Simulation summary

r2SCAN run on orthorhombic LaPd2Au [Pmma] finished: mean formation energy of a set of vacancies = 0.97 eV